Within GGA-PBEsol, the band of the Si-O stretch of O bonded to Hf and Si (mixed with the Hf-O stretch of O bonded to Hf and Si; one mode per cell) at the reacting site before the step O-Hf(C5H5)(NMe2)2* → O-HfH(C5H5)(NMe2)* + MeN=CH2 (earlier: HfCp(NMe2)3 binds at O-H and loses NMe2 as HNMe2) on α-cristobalite SiO2(101) with 4.9 single silanols per nm² (1.6 nm² cell) is found to have an avg. bond length (stretching bonds) of 1.612 Å.

Within GGA-PBEsol, the band of the antisymmetric C-H stretch of CH3 bonded to N (the lower in wavenumber of 2 such; 9 modes per cell) at the reacting site after the step O-H* + Hf(NMe2)4 → O-Hf(NMe2)3* + HNMe2 on β-Si₃N₄(0001) with surface densities of 6.0 nm⁻² for OH and 6.0 nm⁻² for NH (lateral cell size 1.5 nm²) (remark: the product may have lower forms) is found to have an avg. bond length (stretching bonds) of 1.111 Å.

Within r²SCAN+rVV10, the band of the antisymmetric Mo-O stretch of O bonded to Hf and Mo (2 modes per cell) at the reacting site before the step O-MoO2Cl* + H2O → O-MoO2(OH)* + HCl (earlier: MoO2Cl2 binds at O-H and loses Cl as HCl) on OH-covered monoclinic HfO₂(1̄11) (2.3 terminal OH nm⁻², 2.3 bridging OH nm⁻²) (lateral cell size 1.3 nm²) is found to have an avg. bond length (stretching bonds) of 1.774 Å and a k∥ (Cartesian, interatomic, along the bond) of 31.4 eV/Å².

The band of the antisymmetric Zn-O stretch of O bonded to Al and two Zn (one mode per cell) at the reacting site after the step AlMe2* → AlMe* + Me* (earlier: AlMe3 monomer dissociates at its bond to Me) on bare amorphous InGaZnO₄ (lateral cell size 1.2 nm²) was studied in GGA-PBEsol (remark: one small patch, and a learned potential made the glass; the product may have lower forms), where its avg. bond length (stretching bonds) equals 1.933 Å.

The band of the antisymmetric Mo-F stretch of F bonded to Mo (3 modes per cell) at the reacting site before the step O-MoF5* + H2O → O-MoF4(OH)* + HF (earlier: MoF6 binds at O-H and loses F as HF) on hydroxylated alpha-Al₂O₃ (0001) carrying 15.3 × 10¹⁴ bridging OH/cm² (lateral cell size 1.4 nm²) was studied in r²SCAN+rVV10, where its avg. bond length (stretching bonds) equals 1.883 Å and its k∥ (Cartesian, interatomic, along the bond) equals 18.6 eV/Å².